[PBEsol] rock-salt ZnO (Fm-3m), (001) surface, 8.5 Å film: electron affinity = 4.43 eV [experiment: ZnO (P63mc): electron affinity 4.17 eV (conduction band minimum relative to vacuum)]
[PBE] Al1 As2 Ga2 P1 (Imm2, No. 44), (0 1 0) surface plane, thickness t = 6.0 Å: calculated band gap = 0.46 eV
[PBE] magnesium metagermanate (C2/m, No. 12), neutral Mg-site vacancy, 30 atoms per supercell, pure elements as reference: formation energy = 9.53 eV
[r²SCAN+D4] Bi3 S2 Sb1 Te4 (Cm, No. 8), two-dimensional crystal, 1 ML: calculated smallest direct gap = 1.435 eV
[PBEsol] Ge4 N8 Si1 Sn1 (Pm, No. 6): electron effective mass = 0.26 m_e
[r2SCAN] Ge3 Si4 Sn1 (P-43m, No. 215): highest zone-centre vibration of the computed cell = 406.9 cm⁻¹, energy of mixing from SiGe and SiSn in the F-43m structure = 33.52 meV/atom
[rev-vdW-DF2] AlSe (P-6m2), S substituting for Se (site 2 of 2), 1 in 16: substitution energy = -0.50 eV
[rVV10] Hf1 O8 Si2 Zr1 (I-4m2, No. 119), neutral O-site vacancy (site 2 of 2), 36 atoms/cell: calculated widest gap near the Fermi level = 3.067 eV, calculated gap between filled and empty levels = 3.067 eV
[PBE+D4] Al2Se2ClBr (Pmm2), Te substituting for Br, under -1.2% of biaxial strain in the (001) plane (on the ordered crystal's own axes), 1 in 4 (remark: doubtful: the moment doesn't fit the electron count, so bands are partly filled on this k-mesh): net spin moment of the cell = 0.777 μB, largest spin moment on one atom = 0.296 μB
[PBE+D3(BJ)] Au5 Cu1 Sn6 (P-3m1, No. 164), (10-10) surface plane, thickness t = 7.5 Å (remark: doubtful): density of states within about 0.2 eV of the Fermi level = 0.565 states/eV per atom
[rSCAN] Al3 B1 Ga1 In1 P6 (Cm, No. 8): calculated band gap = 0.70 eV
[HSE06+D3(BJ)] In1 N5 Sc3 Y1 (I4mm, No. 107), (1 1 0) surface plane, thickness t = 9.2 Å: ionization potential = 4.03 eV